DFT results

With DFT (r2SCAN), we obtain for a neutral native Ge interstitial (Ge_i) in Sn2Si5C6Ge [P1] (28-site supercell, all Δμ = 0 relative to the elemental phases) a formation enthalpy of 5.92 eV.
Calculations on YAu3Ga2 [C2/m] with hybrid DFT (HSE06) yield a calculated E_g of 0.00 eV.
Calculations on a neutral vacant O site (Va_O) (site 12 of 12) in PbBi3Fe3TiO12 [P1] (simulation box of 40 atoms) with DFT (r2SCAN) (remark: not the ground state; doubtful: the result may have an error that comes from the set-up or the analysis) yield an average outward movement of the atoms coordinating the defect site of 0.158 angstrom.
Calculations on a neutral Ga-on-Zr antisite (Ga_Zr) (site 3 of 4) in Zr8Ga4CN3 [P-3m1] (48-site supercell, all Δμ = 0 relative to the elemental phases) with PET-OMat-S (machine-learned potential) yield a formation enthalpy of 2.64 eV.
With hybrid DFT (HSE06), we obtain for a neutral Ag-on-Pd antisite (Ag_Pd) (site 4 of 4) in PtPd9Ag2 [P4/mmm] (24-site supercell, all Δμ = 0 relative to the elemental phases) (remark: doubtful: it includes the strain energy of another functional's geometry) a formation enthalpy of -0.16 eV.
Calculations on a (110)-oriented film of Y3Pt2Ni (roughly 12 Å in thickness, corresponding to a {110} face of the cubic parent) with vdW-DF-cx yield a density of states within about 0.2 eV of the Fermi energy of 0.677 states/eV per atom.
With hybrid DFT (HSE06), we obtain for Ga2Al3P5(100) surface [C2] (4.3 Å slab) a calculated E_g of 1.74 eV.
With hybrid DFT (HSE06), we obtain for Cu2MoTe4 [I-4] a calculated largest energy gap near the Fermi level of 0.800 eV and a calculated energy of the lowest unoccupied state relative to the highest occupied state of 0.800 eV.
Calculations on BaMn2Bi2(101) surface [I4/mmm] (4.3 Å slab) with hybrid DFT (HSE06) (remark: not the ground state) yield a calculated E_g of 0.00 eV.
Calculations on In3GaBNP4 [Cm] with DFT (PBEsol) yield an average nearest-neighbor distance for gallium atoms of 2.145 angstrom and an average nearest-neighbor distance for indium atoms of 2.406 angstrom.
Calculations on the (100) surface of Sr2CuGe2O7 [P-421m] (8.3 Å film) with DFT (PBEsol) yield an electron affinity χ of 4.08 eV.
Calculations on an As-for-S substitution (As_S) (site 2 of 2) in Ag2B2S3Se [C2] (1 of 12 replaced) with DFT (PBEsol) (remark: doubtful: the moment doesn't fit the electron count, so bands are partly filled on this k-mesh) yield a cell spin magnetic moment of 0.848 μ_B and a highest spin moment of any atom of 0.197 μ_B.
With Stillinger-Weber (force field), we obtain for Cd3Hg3S2Se4 [P1] a speed of sound (shear waves, polycrystal) of 1.990 km/s and a θ_D from the mean sound velocity of 220.7 K.
With SG4, we obtain for the (110) surface of HfZr2NbN4 [P4/mmm] (11.2 Å film) a density of states within about 0.2 eV of the Fermi energy of 0.338 states/eV per atom.
With PBEsol+DMFT, we obtain for a neutral Ti-on-Cr antisite (Ti_Cr) in Ti2Cr2C3N [R-3m] (simulation box of 32 atoms) a maximum long-time d-shell magnetic moment in the paramagnetic phase of 0.471 μ_B and a largest instantaneous d-shell moment m_inst of 1.963 μ_B.
With r2SCAN+rVV10, we obtain for V6Mo2Mn(010) surface [C2/m] (6.4 Å slab) a density of states within about 0.2 eV of the Fermi energy of 1.124 states/eV per atom.